Computed values

Calculations on a wurtzite Zn0.67Mg0.33O(0001) film sandwiched between two W(110) electrodes under short-circuit boundary conditions (8 cation planes thick, ordered alloy with zigzag chains of the rarer cation, bcc W strained to fit the film, single domain, planes counted from the interface that the polarization points away from) with r2SCAN+rVV10 (remark: not checked against measurements; the electrode is strained by up to 5.7%; an interface reacted) yield a mean Bader charge per cation in cation plane 7 of 1.40 e and a mean Bader charge per cation in cation plane 8 of 1.04 e.
Calculations on a short-circuited TiC(111)/Zn0.67Mg0.33O(0001)/TiC(111) capacitor with a wurtzite film and Ti-terminated electrodes (8 cation planes thick, ordered alloy (minority cations in zigzag chains), epitaxially strained rock-salt TiC, single polar domain, cation planes indexed along the polarization direction) with r2SCAN+rVV10 (remark: not checked against measurements; the electrode is strained by up to 6.1%; an interface reacted) yield a mean Bader charge per cation in cation plane 7 of 0.99 e and a mean Bader charge per cation in cation plane 8 of 0.69 e.